* α-cristobalite SiO2(101) with 4.9 single silanols per nm², band of the O-H stretch of weakly hydrogen-bonded OH bonded to Si (2 modes per cell) at the reacting site before the step B-O-H* + HfCl4 → B-O-HfCl3* + HCl (earlier: BCl3 binds at O-H and loses Cl as HCl, then H2O replaces the grafted group's Cl with OH, releasing HCl (twice)), 1.6 nm² cell: DFT (PBEsol) (remark: not checked against measurements; rough, from few k-points) infrared intensity (per cell, summed over both in-plane directions) 960 km/mol
* bare Si(001)-2×1, band of the Si-H stretch of SiH3 bonded to C (the higher in wavenumber of 2 such; one mode per cell) at the reacting site after the step SiH4(g) → SiH3* + H* (at the two atoms of one dimer (bare Si and bare C)), A_cell = 2.4 nm²: DFT (PBEsol) (remark: not checked against measurements; another conformer than in r2SCAN+rVV10; the product may have lower forms; rough, from few k-points) infrared intensity (per cell, summed over both in-plane directions) 25 km/mol
* β-phase Si3N4 (0001) surface with areal densities of 6.0 OH/nm² and 6.0 NH/nm², band of the bend of NH bonded to two Si (mixed with the torsion of OH bonded to Si; the lower in wavenumber of 2 such; one mode per cell) at the reacting site before the step O-H* + SiMe3(NMe2) → O-SiMe3* + HNMe2, A_cell = 1.5 nm²: DFT (PBEsol) (remark: not checked against measurements) infrared intensity (per cell, field normal to the surface) 5.3 km/mol
* bare Ge(001)-2×1, band of the scissor of PH2 bonded to Ge (one mode per cell) at the reacting site after the step PH3(g) → PH2* + H* (at the two atoms of one dimer (bare Ge and bare Ge)), A_cell = 2.6 nm²: DFT (PBEsol) (remark: not checked against measurements; the product may have lower forms) infrared intensity (per cell, field normal to the surface) 1.1 km/mol
* hydroxylated monoclinic HfO2(-111) with terminal and bridging OH densities of 2.3 and 2.3 nm⁻² respectively, band of the C-H stretch of CH3 bonded to C (the lower in wavenumber of 2 such; one mode per cell) at the reacting site after the step O-H* + AlEt3 → O-AlEt2* + C2H6, A_cell = 1.3 nm²: DFT (PBEsol) (remark: not checked against measurements; the product may have lower forms; rough, from few k-points) infrared intensity (per cell, summed over both in-plane directions) 77 km/mol
* Ru(0001), with a quarter layer of O in hcp hollows (2×2), band of the C-H stretch of CH3 bonded to N (the 2nd highest in wavenumber of 3 such; one mode per cell) at the reacting site after the step Ti(NMe2)4 → Ti(NMe2)3* + NMe2*, A_cell = 1.0 nm²: rev-vdW-DF2 (remark: not checked against measurements; the product may have lower forms) infrared intensity (per cell, field normal to the surface) 1.7 km/mol
* bare molybdenum (110) substrate, band of the up-and-down vibration of H bonded to three Mo (mixed with the in-plane vibration of H bonded to three Mo; one mode per cell) at the reacting site before the step Br* + H* → HBr (earlier: HBr dissociates at a bond to H), A_cell = 1.1 nm²: rev-vdW-DF2 (remark: not checked against measurements) infrared intensity (per cell, field normal to the surface) 0.4 km/mol